DFT results

Crystal	Functional	Remark	Result
a-Al0.63Y0.2Hf0.17O1.59	r2SCAN+rVV10	a learned potential made the glass	density 4.980 g/cm³; Young's modulus 142 GPa; mean coordination of the cations 5.30; mean bond length 2.000 Å; formation energy -3.46 eV/atom
a-Si0.88Li0.12O1.82	r2SCAN+rVV10	a learned potential made the glass	density 2.272 g/cm³; Young's modulus 68.0 GPa; mean coordination of the cations 3.92; mean bond length 1.662 Å; formation energy -2.93 eV/atom
amorphous silicon boron calcium oxynitride (B/(Si+B+Ca) = 0.21, Ca/(Si+B+Ca) = 0.21, N/(N+O) = 0.29)	r2SCAN with HSE06's shift	a learned potential made the glass	calculated Tauc gap 5.64 eV; refractive index at 633 nm 1.692
a-Si0.79Ge0.21O2	r2SCAN with HSE06's shift	a learned potential made the glass	calculated Tauc gap 5.97 eV; refractive index at 633 nm 1.503
amorphous Mg50Si50 oxynitride with 36% N	HSE06 hybrid DFT	a learned potential made the glass	calculated gap with tail states 4.05 eV
a-In0.38Sn0.33Mg0.15Zn0.14O1.52	r2SCAN+rVV10	a learned potential made the glass	density 6.210 g/cm³; Young's modulus 117 GPa; mean coordination of the cations 5.41; mean bond length 2.092 Å; formation energy -1.89 eV/atom
amorphous hafnium aluminum scandium oxynitride (Al/(Hf+Al+Sc) = 0.22, Sc/(Hf+Al+Sc) = 0.06, N/(N+O) = 0.06)	r2SCAN+rVV10	a learned potential made the glass	density 8.178 g/cm³; Young's modulus 149 GPa; mean coordination of the cations 5.92; mean bond length 2.062 Å; formation energy -3.48 eV/atom
a-Si0.45Sb0.22Te0.33	r2SCAN+rVV10	a learned potential made the glass	density 4.531 g/cm³; Young's modulus 34.0 GPa; mean coordination 3.18; mean bond length 2.572 Å; formation energy 0.108 eV/atom
a-In0.79Mg0.21O1.4	r2SCAN meta-GGA	a learned potential made the glass	static dielectric constant 15.9
glassy Al2O3/Y2O3-doped HfO2 (12.4 mol% Al2O3 and 5.9 mol% Y2O3)	r2SCAN+rVV10	a learned potential made the glass	density 7.979 g/cm³; Young's modulus 144 GPa; mean coordination of the cations 6.00; mean bond length 2.080 Å; formation energy -3.65 eV/atom
a-Ge0.34Si0.35Te0.31	r2SCAN with HSE06's shift	a learned potential made the glass; this method failed a lab check: Tauc gap, between like materials	calculated Tauc gap 0.623 eV
a-Zn0.65Zr0.25In0.1O1.3	r2SCAN meta-GGA	a learned potential made the glass	static dielectric constant 16.7
a-Ti0.63Al0.24La0.13O1.81	r2SCAN+rVV10	a learned potential made the glass	density 4.221 g/cm³; Young's modulus 126 GPa; mean coordination of the cations 5.75; mean bond length 2.026 Å; formation energy -3.37 eV/atom
a-Sn0.56In0.39Si0.05O1.81	r2SCAN+rVV10	a learned potential made the glass	density 6.471 g/cm³; Young's modulus 122 GPa; mean coordination of the cations 5.66; mean bond length 2.083 Å; formation energy -1.83 eV/atom
amorphous Ge70Si30 oxide	r2SCAN+rVV10	a learned potential made the glass	density 3.345 g/cm³; Young's modulus 53.4 GPa; mean coordination of the cations 4.04; mean bond length 1.714 Å; formation energy -2.08 eV/atom
a-Hf0.54Al0.3Si0.16O1.85	r2SCAN+rVV10	a learned potential made the glass	density 6.628 g/cm³; Young's modulus 135 GPa; mean coordination of the cations 5.47; mean bond length 1.973 Å; formation energy -3.44 eV/atom